Calculated properties

With r2SCAN+rVV10, we obtain for wurtzite indium arsenide (space group P63mc, no. 186) an energy of formation of -0.35 eV per atom. As measured, InAs (F-43m) has a formation enthalpy of -58.6 kJ/mol (298 K).

Calculations on Zr2N2Se (space group P63/mmc) with DFT-r2SCAN yield an energy of formation of -1.90 eV per atom.

With DFT-r2SCAN, we obtain for Sr4CaO5 (space group R-3m) an energy of formation of -3.01 eV per atom.

With DFT-r2SCAN, we obtain for Ti3NbC4 (space group Cmmm) an energy of formation of -0.92 eV per atom.

With DFT-r2SCAN, we obtain for CaLaNi2Pb2 (space group P-3m1, no. 164) an energy of formation of -0.37 eV per atom.

Calculations on MgScSe2 (space group P4/mmm, no. 123) (spin-restricted) with DFT-r2SCAN yield an energy of formation of -1.57 eV per atom.

With r2SCAN+U, we obtain for GeVO(PO4) (space group P-1, no. 2) an energy of formation of -2.25 eV per atom.

With DFT-r2SCAN, we obtain for HfTi5C3 (space group C2/m, no. 12) an energy of formation of -0.70 eV per atom.